First-principles data

Crystal, Space group, Theory, Result
NiSiF6·6H2O, R-3, r2SCAN+U+rVV10, calculated Eg^dir 5.66 eV
orthorhombic AlCr2O7Sr2Y, "Ima2, no. 46", r2SCAN+U, calculated Eg^dir 2.37 eV
orthorhombic Ca3N4W, "Pnma, no. 62", HSE06, calculated Eg^dir 3.49 eV; calculated band gap in the presence of spin-orbit coupling 3.47 eV; calculated spin-orbit-corrected direct band-gap energy 3.49 eV
TlAgMnCl5, P-1, r2SCAN+U+rVV10, calculated Eg^dir 0.12 eV; calculated band gap in the presence of spin-orbit coupling 0.08 eV
tetragonal CaGeMn, "P4/nmm, no. 129", HSE06, calculated Eg^dir 0.60 eV
hexagonal La5O13Si3, "P63/m, no. 176", HSE06, calculated Eg^dir 0.84 eV
orthorhombic calcium metavanadate, "Pmn21, no. 31", HSE06, calculated Eg^dir 4.01 eV; calculated band gap in the presence of spin-orbit coupling 3.95 eV
monoclinic I8La2Sn, "C2/m, no. 12", HSE06, calculated Eg^dir 2.57 eV; calculated band gap in the presence of spin-orbit coupling 2.30 eV; calculated spin-orbit-corrected direct band-gap energy 2.46 eV
monoclinic NpSe6Sr2Tl3, "C2/m, no. 12", HSE06, calculated Eg^dir 0.90 eV
hexagonal Ba3Bi3In, "P63/m, no. 176", HSE06, calculated Eg^dir 1.37 eV; calculated band gap in the presence of spin-orbit coupling 0.76 eV; calculated spin-orbit-corrected direct band-gap energy 1.02 eV
orthorhombic Ca2PbSe3, "Immm, no. 71", r2SCAN+rVV10, calculated Eg^dir 2.30 eV; calculated band gap in the presence of spin-orbit coupling 1.76 eV
monoclinic Pa2Rb3Se6Tl, "C2/m, no. 12", HSE06, calculated Eg^dir 2.17 eV
C28H34CdN6O10, P-1, HSE06, calculated Eg^dir 4.47 eV; calculated band gap in the presence of spin-orbit coupling 4.46 eV
monoclinic Na3NpSb2Se6, "C2/m, no. 12", HSE06, calculated Eg^dir 2.02 eV
monoclinic In2SSe2, "C2/m, no. 12", GW (G₀W₀@r2SCAN), calculated Eg^dir 2.35 eV; VBM quasiparticle weight Z 0.75; QP weight at the CBM 0.79; calculated band gap in the presence of spin-orbit coupling 2.18 eV; calculated spin-orbit-corrected direct band-gap energy 2.27 eV
orthorhombic AlBa2S5Sn, "Cmc21, no. 36", HSE06, calculated Eg^dir 0.61 eV